Computed values

| formula | space group | system | theory | result | experimental value |
|---|---|---|---|---|---|
| Sc4MgZn5 | P4/mmm | (111) surface | DFT-r2SCAN | surface energy 1.37 J/m² | - |
| NiRuF6 | R-3 | double counting: following, bands: r2scan, kelvin: 1000, wavelength: 633 | r2SCAN+DMFT at 1000 K with no U on the anions | reflectance at 633 nm by DMFT 8 %; absorption coefficient at 633 nm by DMFT 1.2 per μm; photon energy at which an insulator's absorption reaches 5 per μm by DMFT 3.2 eV; solar absorptance of an insulator's 200 nm film by DMFT 21.8 % | - |
| ZnBe2S3 | Fdd2 | - | r2SCAN+rVV10 | volume 15.9 Å³ per atom | - |
| TlCrSnS4 | Pm, No. 6 | - | r2SCAN+rVV10 | net moment 0.00 μB per atom | - |
| CdSn2Bi2 | I4/mmm, No. 139 | - | r2SCAN+rVV10 | volume 34.5 Å³ per atom | - |
| BaMn(AsO4)2 | C2/m, No. 12 | - | r2SCAN+U | energy of formation -1.97 eV per atom | - |
| Cd4GeSe6 | Cc, No. 9 | - | r2SCAN+rVV10 | calculated band gap 1.18 eV | band gap = 1.77 eV (single crystal, direct, photocurrent quantum yield spectra) |
| Ti4C3S | P63/mmc, No. 194 | - | DFT-r2SCAN | energy of formation -1.19 eV per atom | - |